Sc3Mg2Tc (Cmmm, no. 65) by r2SCAN+rVV10 => ΔHf -0.15 eV/atom
FeIn31Te16S32 (Cm, no. 8) by r2SCAN+rVV10 => ΔHf -0.60 eV/atom
Cu9In11Se20 (I-4) by r²SCAN => ΔHf -0.53 eV/atom
MnPt7Sb2 (I4/mmm) by r²SCAN => ΔHf -0.41 eV/atom
Ta2Pd3Se8 (Pbam) by r²SCAN => ΔHf -0.71 eV/atom
CuMg7Sc16O32 (P-43m, no. 215) by r2SCAN0 => ΔHf -3.55 eV/atom
L12 ScIr3 by r2SCAN+rVV10 => ΔHf -0.65 eV/atom
NiGe3S8F48 (C2/m, no. 12) by r2SCAN+rVV10 => ΔHf -2.02 eV/atom
LaCu3Zn2 (Cmcm, no. 63) by r²SCAN => ΔHf -0.24 eV/atom
NaSr3Zr4(AsO4)8 (P1, no. 1) by r2SCANh => ΔHf -2.27 eV/atom
Zr2Ti2Co2Al5 (P2/m, no. 10) by r²SCAN => ΔHf -0.40 eV/atom
SrSi2O5 (Cmce, no. 64) by r²SCAN => ΔHf -3.06 eV/atom